First-principles data

When B1 barium telluride (under biaxial strain of +1.5% in the (110) plane) is calculated with GW (G₀W₀@PBE), the computed E$_g$ is 2.51 eV.